DFT results

gas-phase reaction Ta(NEt)(OiPr)3 → Ta(NEt)(OiPr)2 + OiPr
functional: PBE0-D3(BJ)
reactant Ta-O distance to the leaving group: 1.897 Å
total Wiberg-Mayer bond order to the dissociating ligand: 0.93
relaxed force constant of the bond that breaks: 391 N/m
Bader charge of the leaving ligand in the reactant: -0.61 e
electronic dissociation energy to unrelaxed fragments: 504 kJ/mol

gas-phase reaction TaCl4(OtBu) → TaCl4 + OtBu
functional: PBE0-D3(BJ)
reactant Ta-O distance to the leaving group: 1.794 Å
total Wiberg-Mayer bond order to the dissociating ligand: 1.28
relaxed force constant of the bond that breaks: 541 N/m
Bader charge of the leaving ligand in the reactant: -0.41 e
electronic dissociation energy to unrelaxed fragments: 519 kJ/mol

gas-phase reaction TaF2(OH)3 → TaF2(OH)2 + OH
functional: PBE0-D3(BJ)
reactant Ta-O distance to the leaving group: 1.889 Å
total Wiberg-Mayer bond order to the dissociating ligand: 0.99
relaxed force constant of the bond that breaks: 383 N/m
Bader charge of the leaving ligand in the reactant: -0.58 e
electronic dissociation energy to unrelaxed fragments: 538 kJ/mol

gas-phase reaction TaF4(OtBu) → TaF4 + OtBu
functional: PBE0-D3(BJ)
reactant Ta-O distance to the leaving group: 1.819 Å
total Wiberg-Mayer bond order to the dissociating ligand: 1.18
relaxed force constant of the bond that breaks: 495 N/m
Bader charge of the leaving ligand in the reactant: -0.47 e
electronic dissociation energy to unrelaxed fragments: 528 kJ/mol